First-principles data

PET-MAD-S 1.6 (machine-learned potential) gives the (11-20) surface of SnGe2SeTe2 (P3m1) (4.2 Å film) a surface energy per unit area of 0.22 J m-2.
DFT (PBEsol) gives the (001) surface of Mn2CoO3 (Immm) (17.8 Å film) a surface energy per unit area of 1.41 J m-2.
Measurements on K (Im-3m) find a mean surface energy of 0.12 J/m². revPBE predicts that the (111) surface of K (Im-3m) (16.6 Å film) has a surface energy per unit area of 0.25 J m-2.
DFT (PBEsol) gives a (010) slab of Al$_2$Ga$_2$P$_2$AsSb (Cm, no. 8) (4.0 Å film) a surface energy per unit area of 0.59 J m-2.
DFT (PBE) gives the (110) surface of Pb2SSe (P4/mmm) (6.0 Å film) (remark: doubtful: it includes the strain energy of another functional's geometry) a surface energy per unit area of 0.11 J m-2.
PET-OMat-S (machine-learned potential) predicts that the (010) surface of TiRuO4 (Cmmm) (13.3 Å film) has a surface energy per unit area of 0.49 J m-2.
DFT (PBEsol) predicts that a (110) slab of RuNiSi$_2$ (P4/mmm, no. 123) (4.1 Å film) has a surface energy per unit area of 1.37 J m-2.
DFT (PBEsol) gives a (010) slab of strontium chloride (Pnnm, no. 58) (10.0 Å film) a surface energy per unit area of 0.26 J m-2.
DFT-LDA gives a (10$\bar{1}$0) slab of TiMoN$_2$ (P$\bar{3}$m1, no. 164) (9.8 Å film) a surface energy per unit area of 2.42 J m-2.
DFT (PBEsol) predicts that a (11$\bar{2}$0) slab of bismuth arsenide (R3m, no. 160) (8.4 Å film) (remark: doubtful: this method may have relaxed the cell to another structure than the given one) has a surface energy per unit area of 0.45 J m-2.
DFT (PBEsol) predicts that a (110) slab of Ni$_2$GeSi (Pmm2, no. 25) (4.6 Å film) (remark: doubtful: it includes the strain energy of another functional's geometry) has a surface energy per unit area of 1.25 J m-2.
DFT (PBEsol) gives a (100) slab of aluminum tantalate (C2/m, no. 12) (17.4 Å film) a surface energy per unit area of 1.57 J m-2.
DFT (PBE) predicts that a (110) slab of GaAlN$_2$ (P4/mmm, no. 123) (6.2 Å film) (remark: doubtful: it includes the strain energy of another functional's geometry) has a surface energy per unit area of 0.92 J m-2.
Tersoff (force field) predicts that a (10$\bar{1}$0) slab of wurtzite gallium nitride (8.4 Å film) has a surface energy per unit area of 1.83 J m-2.
PET-OMAD-S (machine-learned potential) predicts that a (100) slab of α-tungsten diphosphide (3.7 Å film) has a surface energy per unit area of 1.71 J m-2.
r2SCAN+rVV10 predicts that the (0001) surface of corundum-type In2O3 (R-3c) (4.9 Å film) (remark: doubtful: it includes the strain energy of another functional's geometry) has a surface energy per unit area of 1.56 J m-2.